ZrSnAs2I2 (space group P2/m), ε_biax = +1% in the (100) plane by LDA -> density of states within about 0.2 eV of the Fermi level 0.607 states/eV per atom
Ti$_{2}$PtNiSi$_{4}$ (space group Pm), +1% biaxial strain in the (010) plane by WC -> density of states within about 0.2 eV of the Fermi level 0.602 states/eV per atom
CoPt$_{2}$NiSi$_{4}$ (space group Pm), +0.5% biaxial strain in the (001) plane by GGA-PBE -> lattice constant a 5.400 Å, lattice constant b 3.445 Å, lattice constant c 5.880 Å, density 9.414 g/cm³, mean distance to the nearest neighbour 2.328 Å, shortest distance from Co to its first shell of neighbours 2.286 Å
InBP$_{2}$ (space group P$\bar{4}$m2) by GGA-PBEsol -> volume 18 Å³ per atom
CdMnTe2 (space group P3m1), on the lattice of CdZnTe2 by PW91 -> magnetic moment 1.2 μB per atom
sodium chromate(VI) (Na$_{2}$CrO$_{4}$) (space group Cmcm) by r²SCAN -> formation energy -2.0 eV per atom; vs lab value: formation enthalpy = -1342.2 kJ/mol (298 K)
In2Hf2O7 (space group C2/m), on the lattice of In2Ge2O7 by LDA -> electron effective mass 0.42 electron masses
InGa$_{3}$Al$_{2}$N$_{6}$ (space group P3m1) by GGA-PBEsol -> volume 12 Å³ per atom
L12 NbRu$_{3}$ by GGA-PBEsol -> lowest optical phonon at the zone centre (negative if imaginary) 142.5 cm⁻¹
Al2PBr (space group P-6m2) by MACE-MPA-0 (machine-learned potential) (remark: doubtful: it includes the strain energy of another functional's geometry) -> formation energy -0.2 eV per atom
HfVSe$_{4}$, atomically thin sheet by GGA-PBE -> magnetic moment 0.2 μB per atom
Ga2PAs (space group Pm) by revPBE -> theoretical smallest direct gap 1.150 eV; vs lab value: GaP0.5As0.5 (alloy, F-43m): smallest direct gap = 2.04 eV (polycrystal, 1e+17 carriers per cm³, 300 K, electroreflectance)
ScNiBi (space group F-43m), on the lattice of ScNiSb by GGA-PBEsol -> largest spin moment on one atom 0.000 μB
Pt$_{5}$NiGe$_{3}$Si (space group Amm2) by GGA-PBEsol -> longest distance from Ge to its first shell of neighbours 2.655 Å
ScInN$_{2}$ (space group P4/mmm), +1.12% shear strain between [100] and [001] by HSE -> theoretical smallest direct gap 2.058 eV
ZrTiN$_{2}$ (space group R$\bar{3}$m), at 5 GPa by GGA-PBE -> volume 11 Å³ per atom